Simulation summary

We ran detailed balance with unit sticking on r²SCAN+rVV10//rev-vdW-DF2 on AlH(CH₃)F/RuAl(100) (Al-terminated) (remark: the same calculation in rev-vdW-DF2 missed its lab check on binding energies) and found that its log₁₀ of the desorption rate coefficient in s⁻¹ at 200 °C is -9.0, its log₁₀ of the desorption rate coefficient in s⁻¹ at 300 °C is -4.3 and its log₁₀ of the desorption rate coefficient in s⁻¹ at 400 °C is -1.0. We ran HSE06 on r²SCAN geometries on an O atom (bonded to 3 In and 1 Ga at 1.89 to 2.31 Å) in amorphous InGaZnO4 (cooled at 3 K/ps) (defect-free, quenched sample 5) (remark: such values missed their lab check; a learned potential made the glass) and found that its C_Q (e²qQ/h) of ¹⁷O is 3.09 MHz. When single Li atom on suspended monolayer h-BN with a six-atom nanopore (one ring missing) (adsorbed state, 66-atom supercell of the sheet) is calculated with r²SCAN+rVV10, the highest occupied level relative to vacuum on the atom side is -4.61 eV and the ε_LUMO relative to E_vac on the atom's side is -2.81 eV. When a C atom (in C9H15Pt; bonded to 3 C and Pt, and to Ru of the surface) of the adsorbed product of the step Pt(MeCp)Me3 → C9H15Pt* + H* (Pt(MeCp)Me3 dissociates at a C-H bond of the ring's methyl) on Ru(0001), with a quarter layer of O in hcp hollows (2×2) (coverage 0.99 per nm²) is calculated with r²SCAN ΔSCF on r²SCAN+rVV10 geometries (remark: its lab check passed, but had no case like this; the product may have lower forms), the C 1s XPS peak position on a Fermi-referenced binding-energy scale calibrated with one measured line is 284.78 eV.